Computed values

compound, space group, system, functional, remark, result
hydroxyl-covered MgO(111) bearing 13.1 bridge-bonded OH per nm², -, "C atom (in C6H18HfN3; bonded to 3 H and N; one of 6 alike) of the adsorbed product of the step O-H* + Hf(NMe2)4 → O-Hf(NMe2)3* + HNMe2, coverage 1.09 per nm²", r2SCAN ΔSCF on r2SCAN+rVV10 geometries, not checked against measurements; the product may have lower forms, "core-level C 1s binding-energy shift relative to C bonded to 3 H and N in gaseous Hf(NMe2)4, a mean over 8 such atoms -2.70 eV; ΔEIS(C 1s) relative to C bonded to 3 H and N in gaseous Hf(NMe2)4, averaged over 8 such atoms -1.79 eV; C 1s CLS final-state contribution (ref. C bonded to 3 H and N, gaseous Hf(NMe2)4, mean over 8 such atoms) -0.91 eV"
Al₃Ni₂, P-3m1, "vacancy-mediated Zn diffusion, on Ni's site, paired with a vacancy of Ni", r2SCAN, this method missed its lab check; an upper bound, activation energy of diffusion at a fixed vacancy concentration 2.85 eV
a-GaZnO (Ga:Zn = 2:1), -, "O atom (bonded to 3 Ga; 3.48 Å from the defect) at an O vacancy holding one H (charge +1; as H on metal; the missing O was bonded to 2 Ga and 1 Zn; nearest metals Ga at 1.6 Å, Zn at 2.4 Å, Ga at 2.4 Å, Ga at 3.1 Å and Ga at 3.1 Å)", r2SCAN, "not checked against measurements; a learned potential made the glass; without the cell's charged background, about 0.2 eV higher per unit of positive charge; with the core hole its sign may differ", "O 1s binding energy shift in the initial-state approximation, relative to the O mean in the pristine film 0.53 eV; initial-state O 1s core-level binding energy shift relative to the same atom in the defect-free structure -0.05 eV"
Si-I, -, "substitutional Ga impurity next to a substitutional Al impurity, net spin 1 μB at charge -1 and 0 μB at charge -2", r2SCAN, "the pair isn't bound at some charges; such barriers missed their lab check, and real ones can be far lower", "ΔEb for electron capture, q = -1 (classical, from potential energy curves along the configuration coordinate) 0.02 eV; activation barrier for capture of an electron at charge -1, Marcus model 0.02 eV; Marcus activation energy for hole capture by the defect in charge state -2 0.45 eV"
β-Ga2O3, C2/m, "F on O's site next to Mg on Ga's site, charge +1, spin 1/2, on the O site with 3 Ga at a mean 1.91 Å and the Ga site with 6 O at a mean 2.00 Å, about C1 symmetry, nucleus: O with 3 Ga at 1.85 to 1.93 Å, 2.77 Å from the atom with the most spin", PBEsol on HSE06 geometries, -, ¹⁷O hyperfine coupling (Axx + Ayy + Azz)/3 -3.26 MHz; A_dip(¹⁷O) (A∥ = A_iso + 2A_dip) -9.69 MHz; electric quadrupole interaction constant eQV_zz/h of O-17 5.84 MHz; net unpaired spin inside the atomic Voronoi polyhedron 0.060 electrons
monoclinic ZrO₂, P2₁/c, "N interstitial, net spin 1 μB at charge -2 and 0 μB at charge -3", r2SCAN, "one charge is never the lowest (negative U); the carrier changes its orbital on the way; such barriers missed their lab check, and real ones can be far lower", "ΔEb for electron capture, q = -2 (classical, from potential energy curves along the configuration coordinate) 0.04 eV; activation barrier for capture of an electron at charge -2, Marcus model 0.03 eV"
"HfO₂:Al (Pca2₁, 12.5% cation-site substitution, 3.12% of O sites vacant for charge balance)", -, "clamped to the polar phase's (001) plane at -2% biaxial strain, in its own lowest orientation, one quasi-random Hf28Al4O62 cell", r2SCAN+rVV10, -, effective coordination number of Al 5.0; mean Al bond length 1.880 angstrom; effective coordination number of Hf 6.2; mean Hf bond length 2.110 angstrom; effective coordination number of O 3.1; mean O bond length 2.075 angstrom
amorphous In-Ga-Zn oxide (In:Ga:Zn = 1:4:1), -, "O atom (of a hydroxyl; neighbours Ga at 1.96 Å (which has 6 O), Zn at 2.01 Å (4 O), Ga at 2.13 Å (5 O); H at 0.983 Å; 0.98 Å from the defect) at interstitial H (charge -1; as a hydroxyl; nearest metals Zn at 2.4 Å, Ga at 2.4 Å, Ga at 2.4 Å, Ga at 2.5 Å and Ga at 2.7 Å)", r2SCAN, "such values missed their lab check; a learned potential made the glass; metals trap two of the electrons, and in HSE06 such forms are almost never as stable as charge +1; includes a lasting rearrangement of the glass", nuclear quadrupole coupling constant C_Q of ¹⁷O -4.52 MHz; asymmetry ηQ of the quadrupole coupling tensor 0.06
amorphous In-Ga-Zn-O (In:Ga:Zn = 3:2:1), -, "O atom (bonded to 2 In and 1 Ga at 1.85 to 2.19 Å), defect-free, quenched sample 4", r2SCAN, such values missed their lab check; a learned potential made the glass, nuclear quadrupole coupling constant C_Q of ¹⁷O 4.52 MHz; asymmetry ηQ of the quadrupole coupling tensor 0.33
cubic AlAs, -, "H interstitial next to an As vacancy, charge -2, atom: Al with 3 As at 2.49 to 2.61 Å and 1 Al at 2.67 Å, bonded to the defect's own Al", r2SCAN, -, net Bader charge on Al in the ground state 1.04 e; Δq_Bader(Al) relative to the pristine bulk -0.95 e
zincblende SiGe, -, "Ni substitutional on Si, an ordered alloy, charge +1, spin 1/2, about C3v symmetry, nucleus: Ni with 4 Ge at 2.31 to 2.35 Å, part of the defect and with the most spin", HSE06, "not checked against measurements; sensitive to the k-mesh; rough, as it's sensitive to the k-mesh", eQV_zz/h for ⁶¹Ni -18.8 MHz; asymmetry of the EFG tensor 0.00
5-coordinated surface site of ScF₃ (100), -, "reaction Sc(acnac)* + F* + Hacnac(g) → Sc(acnac)2* + HF(g) (acnac = 4-iminopent-2-en-2-olate) at a top Sc atom (originally bonded to 5 F), 1.62 nm² cell", r2SCAN+rVV10, not checked against measurements; a state may be metastable; includes a rearrangement of the surface, ligand uptake energy (negative = exothermic) 0.72 eV
amorphous In-Ga-Zn-O (In:Ga:Zn = 3:1:1), -, "Zn atom (with a share of the trapped electrons; neighbours O at 2.00, 2.02 and 2.07 Å; nearest metal In at 2.60 Å; 4.19 Å from the defect) at interstitial H (charge -1; as a hydroxyl; nearest metals Zn at 2.4 Å, In at 2.6 Å, Ga at 2.6 Å, In at 2.7 Å and In at 2.9 Å)", r2SCAN, "a learned potential made the glass; metals trap two of the electrons, and in HSE06 such forms are almost never as stable as charge +1; includes a lasting rearrangement of the glass", additional s electron count in the atom's sphere compared with its defect-free value 0.06
H at the bcc W Σ9 (221)[1-10] symmetric tilt GB, -, one solute atom per 0.90 nm², PBEsol, the same calculation in r2SCAN missed its lab check, "ΔE_seg for the lowest-energy segregation site, bulk W interstitial reference (negative = attractive) -0.99 eV"
one argon atom introduced into the amorphous TaN structure, -, "in one cell, at the most stable site, with nearby atoms N 2.54, N 2.68, Ta 2.75, Ta 2.76, N 2.81, Ta 2.83, N 2.84, N 2.85, Ta 2.86, N 2.91, Ta 3.25, Ta 3.26, Ta 3.37, Ta 3.45, Ta 3.48 Å away, without zero-point energy", RPBE on rescaled r2SCAN geometries, not checked against measurements; a learned potential made the glass, "E_sol at the most favorable site per atom, from gaseous Ar 3.82 eV"
an O vacancy with added NH near the interface of monoclinic HfO2(001) on amorphous SiO2, -, 0.2 Å into the monoclinic HfO2 from interface 1, HSE06, one site in one model; the defect moves or rebonds away from this site; not checked against measurements, "passivation reaction energy (negative if exothermic) exchanging atoms with N2 molecules and H2 molecules (Fermi level at mid-gap of monoclinic HfO2) 0.23 eV; passivation reaction energy (negative if exothermic) from NH3, releasing H2 (Fermi level at mid-gap of monoclinic HfO2) 1.35 eV"